DFT results

Within r²SCAN+rVV10, Au3BrCl2Cs6 [No. 12] is found to have a mean net atomic charge of Cs from Bader analysis of 0.81 e, a mean net atomic charge of Au from Bader analysis of -0.78 e, a mean net atomic charge of Br from Bader analysis of -0.82 e and a mean net atomic charge of Cl from Bader analysis of -0.85 e.